α-cristobalite SiO₂(101) surface with 4.9 single silanol groups per nm², band of the O-H stretch of hydrogen-bonded OH bonded to Si (2 modes per cell) at the reacting site before the step Hf-O-H* + AlMe3 → Hf-O-AlMe2* + CH4 (earlier: HfCl4 binds at O-H and loses Cl as HCl, then H2O replaces the grafted group's Cl with OH, releasing HCl (three times)), in-plane cell area of 1.6 nm² by r2SCAN+rVV10 (remark: not checked against measurements) => integrated IR absorption intensity per cell, polarised along the surface normal 450 km/mol